First-principles data

| Crystal | Functional | Remark | C-F distance in the transition state (breaking bond) [Å] | Magnitude of the transition state's imaginary frequency (rigid slab) [cm-1] | Net Bader charge on the adsorbate in the transition state [e] | Zero-point correction to the forward barrier [eV] |
|---|---|---|---|---|---|---|
| the reaction CF3C(O)2CHC(O)CF2O* → CF3C(O)2CHC(O)CFO* + F* on Cu(111) | rev-vdW-DF2 | the saddle is mainly another motion than the bond's breaking | 1.45 | 60 | -2.29 | -0.02 |
| the reaction CH3F* → CH3* + F* on Al/Rh-terminated RhAl(110) | rev-vdW-DF2 | - | 2.04 | 336 | -0.52 | -0.13 |
| decomposition of chemisorbed or physisorbed CH$_3$F to surface-bound CH$_3$ and F on Ni/Si-terminated NiSi(111) | rev-vdW-DF2 | a structure isn't fully relaxed | 1.84 | 384 | -0.40 | -0.09 |
| CF$_2$CCHC(CF$_2$)O(ads) → CFCCHC(CF$_2$)O(ads) + F(ads) on Al-terminated θ-phase CuAl$_2$(001) | rev-vdW-DF2 | - | 1.56 | 101 | -3.86 | -0.02 |
| loss of one F atom from adsorbed CF$_3$ to the Co(0001) surface, leaving CF$_2$* and F* | rev-vdW-DF2 | - | 1.88 | 260 | -0.65 | -0.04 |
| loss of one F atom from adsorbed CF$_2$ to the Ir(211) surface, leaving CF* and F* | rev-vdW-DF2 | - | 1.78 | 325 | -0.58 | -0.04 |
| scission of CH$_3$F* into CH$_3$* and F* on the (011) face of IrSi terminated by Si (axes b < a < c) | rev-vdW-DF2 | a structure isn't fully relaxed | 1.93 | 330 | -0.44 | -0.10 |